We ran HISS on PS₃Zn (space group P1̄, triclinic) (remark: doubtful) and found that its hole mass (harmonic mean over directions) is 1.022 m_e.

We ran DFT (PBEsol) on BaZnSn (space group P63/mmc) and found that its density of states within about 0.4 eV of the Fermi level is 0.401 states/eV per atom.